Simulation summary

| crystal | symmetry | system | method | remark | electron affinity χ [eV] |
|---|---|---|---|---|---|
| Mg2SnSiAs4(100) slab | I-4 | d_slab = 9.0 Å | LDA | - | 4.0 |
| ordered SnS0.5Se1.5 | Cm | nanosheet, 2L | LDA | doubtful | 5.5 |
| double perovskite Sc2MnNiO6(010) slab | - | d_slab = 5.3 Å | HISS | not the ground state | 4.0 |
| Bi2SSe2 | - | neutral missing Se atom (6-fold site) in a sheet, 35 atoms per supercell | r²SCAN | doubtful | 5.0 |
| KCuCl2 | - | (11-20) surface slab, thickness: approx. 10 Å, indexing: ordered cell | vdW-DF2 | - | 2.8 |
| Cs2CaClI3(010) slab | Immm | d_slab = 12.1 Å | HSE06 | - | 1.4 |
| Sn4GeS5Se5 | - | nanosheet | HSE06 | doubtful | 5.4 |
| AgBSe2 | P-1 | sheet, 1 layer | LDA | - | 4.2 |
| Sr2Bi2O2Te3 | C2/m | (010) surface, 8.5 Å film | HSE06 | - | 3.1 |
| Mg2Pb2SnS5(11-20) slab | R3m | d_slab = 3.9 Å | PBEsol | - | 2.8 |
| MgSO4(110) slab | I41/amd | d_slab = 7.0 Å | HISS | - | 1.9 |
| Ta2S3(110) slab | P21/m | d_slab = 5.7 Å | r²SCAN | - | 4.4 |
| Zr2Pt3Se10 | C2/m | nanosheet, 1-layer | HSEsol+SOC | - | 4.5 |
| TiSn2Pt2Se10 | C2/m | nanosheet, 1-layer | rVV10 | - | 5.6 |
| AlOCl | Pca21 | nanosheet, 2L | HSE06+D3 | - | 3.3 |
| RbNiInCl6(11-20) slab | P312 | d_slab = 9.5 Å | SOGGA | - | 5.5 |